First-principles data

* the reaction CCHCHC* → CHCHC* + C* on Ru(0001): RPBE//rev-vdW-DF2 (remark: not checked against measurements) reaction energy at infinite separation of the adsorbed species 0.34 eV
* wurtzite GaN with Nd on 16.7% of the cation sites, stress-free, one quasi-random Ga40Nd8N48 cell, uniform polarization reversal through the layered hexagonal structure: DFT (r2SCAN) (remark: not checked against measurements) switching barrier Eb 397.6 meV per formula unit, total energy change on polarization reversal with the dopant configuration frozen 7.1 meV per formula unit, switched charge density along c divided by two (Ps) 119.8 μC/cm²
* He + Sb system (two neutral atoms in free space), positive sign corresponds to δ+ on Sb, lowest electronic state obtained: scalar-relativistic r²SCAN μ at 1.4 Å separation -1.25 D, μ at 1.5 Å separation -1.14 D, μ at 1.6 Å separation -1.02 D, μ at 1.8 Å separation -0.79 D, μ at 2 Å separation -1.43 D, μ at 2.2 Å separation -1.04 D
* addition reaction MoO₂Br₂ + SiH₂Cl₂ → MoO(SiH₂ClO)Br₂Cl in the gas phase: transition-state theory with Eckart tunneling on PBE0-D3(BJ)//ωB97X-D3(BJ) (remark: not checked against measurements; may be far slower at low pressure) log₁₀ of the rate coefficient in cm³ molecule⁻¹ s⁻¹ at 100 °C in the high-pressure limit -25.1, log₁₀ of the rate coefficient in cm³ molecule⁻¹ s⁻¹ at 200 °C in the high-pressure limit -23.0, log₁₀ of the rate coefficient in cm³ molecule⁻¹ s⁻¹ at 300 °C in the high-pressure limit -21.7, log₁₀ of the rate coefficient in cm³ molecule⁻¹ s⁻¹ at 400 °C in the high-pressure limit -20.7
* one H2S molecule on free-standing pristine hexagonal bilayer SiO2, at the transition state for passing through: HSE06-D3(BJ) on r²SCAN+rVV10 geometries theoretical Eg at Γ (84-atom periodic sheet) 5.41 eV
* 4H-SiC in P6₃mc, Al atom occupying a C lattice site (Al(C)), hexagonal C position in the 4H lattice, charge q = +1, 2 unpaired e⁻, free-carrier scattering omitted, directional avg.: HSE06 (partly with r²SCAN force constants) + T-matrix and Boltzmann transport (remark: the same calculation in r2SCAN missed its lab check on dopants that give free carriers; the defect's scattering is probably a little low; leaves out scattering by the defect's spin or reorientation; from a small supercell, whose images affect the defect strongly) defect concentration at which κ_latt(300 K) is 10% below its defect-free value 1.8e+18 cm⁻³, defect concentration at which κ_latt(300 K) is 50% below its defect-free value 3.8e+19 cm⁻³
* protonolysis reaction RhCl₃(g) + HCOOH(g) → Rh(HCOO)Cl₂(g) + HCl(g): ωB97X-D3(BJ) (remark: a ground state's spin is unsure) entropy change from separated reactants to the transition state on the singlet potential energy surface at 298 K and 1 bar -175.9 J/(mol K), zero-point vibrational energy contribution to the enthalpy of activation from separated reactants along the singlet path -5.8 kJ mol⁻¹
* a shorted capacitor of tetragonal (P4mm) PbTiO3 (001) between RuO2-ended SrRuO3(001) electrodes, 21 cation planes thick, ending in PbO, cubic perovskite SrRuO3 strained to fit the film, abrupt single-domain model: r²SCAN+rVV10 (remark: not checked against measurements; carriers spilled into the film in r2SCAN+rVV10, so barriers and fields reflect a pinned band edge, not the interface) OOP polarization at E = 0 for the atomic configuration at the center of the film 75.3 μC/cm², electric displacement D at the film center 73.2 μC/cm²
* In-substituted Al₀.₇₅Sc₀.₂₅N in the zinc blende structure, with an In cation site fraction of 16.7%, fully relaxed, single Al₂₈Sc₁₂In₈N₄₈ SQS: r²SCAN+rVV10 effective coordination of N atoms 3.8, mean N bond length 1.969 Å
* the gas-phase protolysis AlH(CH3)2 + HCOOH → Al(HCOO)(CH3)2 + H2: transition-state theory with Eckart tunneling on ωB97M-V//ωB97X-D3(BJ) (remark: this method missed its lab check on rates; in ωB97M-V at 300 °C it's limited by collisions, so only an upper bound; part of the path wasn't followed, so the barrier may be higher; overstated, as the saddle lies below the reactants) common logarithm of the limiting high-pressure reaction probability per collision at 100 °C 0.0, common logarithm of the limiting high-pressure reaction probability per collision at 200 °C 0.0, common logarithm of the limiting high-pressure reaction probability per collision at 300 °C 0.0, common logarithm of the limiting high-pressure reaction probability per collision at 400 °C 0.0
* molybdenum silicide Mo₅Si₃ in I4/mcm, Mo self-interstitial (Moᵢ): DFT (r2SCAN) (remark: not checked against measurements; its lowest form is Mo on Si's site plus Si interstitial) E_f,eff (300 °C, stoichiometric composition) 5.60 eV, binding energy of the complex for Mo on Si's site and Si interstitial (positive if bound) 0.48 eV
* elementary step CHCCHCHC* + * → CHCCH* + CHC* on Cu(111): rev-vdW-DF2 (remark: this method missed its lab check) activation energy from the adsorbed reactant 1.71 eV
* wz-ZnS with a cation-site Mg concentration of 8.33%, zero pressure, one Zn₄₄Mg₄S₄₈ SQS, single-domain state: hybrid DFT (HSE06) (remark: not checked against measurements) piezoelectric coefficient e33 0.20 C m⁻², piezoelectric coefficient e31 -0.14 C m⁻², piezoelectric coefficient e15 -0.11 C m⁻², clamped-film piezoelectric coefficient e31,f -0.21 C m⁻²
* bismuth-doped HfO₂ in the polar Pca2_1 phase, Bi on 12.5% of cation sites with compensating V_O on 3.12% of O sites, mechanically free, single Hf₂₈Bi₄O₆₂ SQS, monodomain, long axis as 1, polarization as 3, sign of P taken from the fluorite reference: DFT (LDA) (remark: not checked against measurements) piezoelectric coefficient e33 -1.74 C m⁻², piezoelectric coefficient e31 -1.78 C m⁻², piezoelectric coefficient e32 -1.83 C m⁻², piezoelectric coefficient e15 -0.62 C m⁻², piezoelectric coefficient e24 0.66 C m⁻²
* bare TiN(100), bis(ethylcyclopentadienyl)ruthenium adsorbed on a full inhibitor layer of bis(dimethylamino)dimethylsilane (bound by SiMe2(NMe2)2 → SiC4H12N* + C2H6N*; 1.1 per nm²), less one molecule per cell,, 1.78 nm² cell: transition-state theory on rev-vdW-DF2//r²SCAN+rVV10 (remark: not checked against measurements; with estimated vibrations) molecular desorption activation energy from the local Arrhenius slope at 250 °C 0.83 eV, log10[k_des,mol (s⁻¹)] at 150 °C 8.4, log10[k_des,mol (s⁻¹)] at 250 °C 10.3, log10[k_des,mol (s⁻¹)] at 350 °C 11.5
* monoclinic HfO2 in P21/c, N on O's site next to a vacancy of O, charge +1, on the O site with 3 Hf at 2.04 to 2.14 Å and the O site with 4 Hf at 2.14 to 2.25 Å: DFT (r2SCAN) (remark: such values missed their lab check) O 1s BE(defective) − BE(pristine), initial state only, single atom, higher-valued of 2 kinds of site at 3.0 Å from the defect centre 0.33 eV, initial-state ΔBE(O 1s) vs. defect-free crystal (single atom at r = 3.3 Å from defect center) 0.27 eV, initial-state ΔBE(O 1s) vs. defect-free crystal (single atom at r = 3.4 Å from defect center) 0.35 eV, initial-state ΔBE(O 1s) vs. defect-free crystal (single atom at r = 3.9 Å from defect center) 0.49 eV, initial-state ΔBE(O 1s) vs. defect-free crystal (single atom at r = 4.0 Å from defect center) 0.35 eV, initial-state ΔBE(O 1s) vs. defect-free crystal (single atom at r = 5.0 Å from defect center) 0.58 eV
* the aqueous cleavage of the Si-Si bond of SiF-Si under the dimer of a nine-atom cage cut from Si(100) and capped with H (a cluster model of silicon) by HF2⁻, 3 further explicit waters, etchant at 1 mol/L, associative path: PBE0-D3(BJ)/SMD//B3LYP-D4 (remark: this method missed its lab check; no saddle was found, so a constrained structure stands in for it) relative Gibbs energy of TS3 at 25 °C (Si-F bond formation and H transfer, separated reactants = 0) 84.7 kJ mol⁻¹
* amorphous InGaZnO₄ generated with a cooling rate of 3 K/ps, Ga atom (bonded to 4 O; to 5 O without the defect; 3.41 Å from the defect) at interstitial H (charge -1; as H on metal; nearest metals Zn at 1.6 Å, In at 1.8 Å, In at 3.4 Å, In at 3.4 Å and Zn at 3.4 Å): LAK on r²SCAN geometries (remark: such values missed their lab check; a learned potential made the glass; usually not the lowest form at this charge; includes a lasting rearrangement of the glass) nuclear quadrupole coupling constant C_Q of ⁷¹Ga 19.5 MHz
* the gas-phase ion-pair formation e⁻ + B(CH2Ph)Cl2 → BCl2⁻ + CH2Ph⁺ + e⁻: ωB97M-V//ωB97X-D3(BJ) (remark: not checked against measurements) Eth (thermochemical, 0 K) 9.78 eV
* (001)-oriented LaNiO₃/P4mm-KNbO₃/LaNiO₃ heterostructure with NiO₂-terminated electrodes under short-circuit boundary conditions, tFE = 17 cation layers, KO-terminated, cubic perovskite LaNiO₃ strained to the FE lattice, sharp interfaces, single domain: LDA on r²SCAN+rVV10 geometries (remark: not checked against measurements; sensitive to spin; carriers spilled into the film in r2SCAN+rVV10, so barriers and fields reflect a pinned band edge, not the interface) E⊥ in the film (normal to the film plane, negative if opposing P) -1.8 MV/cm
* rutile cell of 8 TiO₂ formula units in which hafnium replaces 1 of the titanium atoms, (001) film, -2% biaxial strain, space group C2/m, ideal rutile axes with a ≤ b: r²SCAN+rVV10 (remark: this method missed its lab check; r2SCAN+rVV10 missed a lab check of how strain shifts anatase's soft mode; undoped rutile TiO2 comes out much too soft) soft-mode frequency ωs in the a direction 50 cm-1, soft-mode frequency ωs in the b direction 50 cm-1, c-axis soft-mode frequency 50 cm-1, a-axis soft-mode contribution normalized to the a-axis ionic dielectric constant 0.39, fraction of the b-axis ionic permittivity due to the soft mode 0.39, c-axis soft-mode contribution normalized to the c-axis ionic dielectric constant 0.12
* amorphous Ga-Zn oxide (Ga:Zn = 2:1), O atom (bonded to 2 Ga and 1 Zn; 2.91 Å from the defect) (the lower in coupling of 2 such) at an O vacancy (charge 0; the missing O was bonded to 3 Ga; nearest metals Ga at 1.6 Å, Ga at 1.7 Å, Ga at 2.4 Å, Ga at 2.8 Å and Zn at 3.1 Å): LAK on r²SCAN geometries (remark: such values missed their lab check; a learned potential made the glass; includes a lasting rearrangement of the glass) C_Q (e²qQ/h) of ¹⁷O 4.62 MHz
* amorphous AlN network, reaction Al-N + H2 → Al-H + H-N of one molecule with one Al-N bond, at one 1.97 Å bond picked as typical, with the attacked Al bonded to 4 N, and the leaving N to 4 Al at angles of 89°, 107° and 112° to the bond, in the product: r²SCAN+rVV10 (remark: a learned potential made the glass; other bonds change too) q_Bader(attacked Al) 2.39 e, q_Bader(leaving N) -1.96 e, Bader charge q of the attacking H from the incoming molecule -0.82 e, atoms-in-molecules (AIM) net charge of the transferred hydrogen 0.32 e
* P-doped silica glass (PSG, atomic P/Si = 1/8, Si₃₂P₄O₇₄ supercell), reaction P-O + NH3 → P-NH2 + H-O of one molecule with one P-O bond, reacted state of one typical bond of 1.56 Å, first shell of 4 O around the attacked P and 1 P + 1 Si around the departing O, whose bond angle is 143°: r²SCAN+rVV10 (remark: the glass is a bond-switching model) q_Bader(attacked P) 3.71 e, q_Bader(leaving O) -1.48 e, QTAIM charge of the molecule's N atom -1.65 e, atoms-in-molecules (AIM) net charge of the transferred hydrogen 0.67 e
* fluorinated wurtzite ZnO(0001) surface with 5.6 bridging F atoms per nm², following uptake of 7.4 HF molecules per nm², removal of one surface atom as H2O(g), surface area of 1.08 nm² per cell: r²SCAN+rVV10 (remark: not checked against measurements; a rebuilt layer, which a real surface needn't reach; an upper bound; the polar slab has an unscreened field) minimum removal energy over the sites sampled, any ligands coming from the surface 1.15 eV
* H_i defect in amorphous In-Ga-Zn oxide, cation ratio In:Ga:Zn = 4:2:3, EF at the CBM, referenced to ½H₂: HISS (remark: a learned potential made the glass; not checked against measurements) standard deviation of the formation energy over sites, charge state +1 0.18 eV, intersite standard deviation of the energy of formation at charge -1 (hydride centres only at charge -1) 0.48 eV
* β-Ga2O3 in C2/m, Cu on Ga's site, charge +1, spin 3/2, on the Ga site with 6 O at a mean 2.00 Å, about Cs symmetry, nucleus: Cu with 6 O at 1.94 to 2.03 Å, part of the defect and with the most spin: r²SCAN on HSE06 geometries (remark: not checked against measurements) CQ(⁶³Cu) -8.23 MHz
* solution-phase equilibrium [FeF₂(H₂O)₄]⁺ ⇄ [FeF₂(OH)(H₂O)₃] + H⁺ (solvent: water): ωB97M-V/SMD//B3LYP-D4 with no outer waters and a literature proton hydration energy (remark: this method missed its lab check; the method's mean absolute error on like measurements is 4.1 log units) negative base-10 logarithm of the acid dissociation constant at 25 °C 1.7, standard Gibbs free energy of reaction at 25 °C 9.5 kJ mol⁻¹
* single Pt adatom on uncoated MgO(100), unreacted adsorbed state: r²SCAN+rVV10 (remark: this method missed its lab check) atomic binding energy to the surface, referenced to the atom in vacuum (positive if bound) 2.71 eV
* CH₂CCHC* → CHCCHC* + H* on Al/Ir-terminated IrAl(110): harmonic transition-state theory on r²SCAN+rVV10//rev-vdW-DF2 (remark: the same calculation in rev-vdW-DF2 missed its lab check on barriers) log10 of the forward rate coefficient in s⁻¹ at 200 °C 7.9, log10 of the forward rate coefficient in s⁻¹ at 300 °C 9.0, log10 of the forward rate coefficient in s⁻¹ at 400 °C 9.7, common logarithm of the rate constant of the back reaction in s⁻¹ per site, at 300 °C and unit coverages 3.9
* Al(CH3)BrCl adsorbed on Al-terminated Al3Ti(110): rev-vdW-DF2 change in zero-point energy upon adsorption 0 eV, q_ads (Bader) -1.06 e, ΔWF on adsorption, 1.4 nm² per adsorbate 0.35 eV, largest harmonic frequency of the adsorbed species 3003 cm-1
* charge-compensated Sc-doped tetragonal Hf₀.₅Zr₀.₅O₂ (P42/nmc) with Sc on 12.5% of cation sites and vacancies on 3.12% of O sites, on a (001) polar-phase template at -2% epitaxial strain, in its own energetically favored orientation, one Hf₁₄Zr₁₄Sc₄O₆₂ quasirandom configuration: r²SCAN+rVV10 effective coordination of Sc atoms 6.3, mean Sc bond length 2.141 Å, effective coordination of Hf atoms 6.8, mean Hf bond length 2.138 Å, effective coordination of Zr atoms 6.8, mean Zr bond length 2.152 Å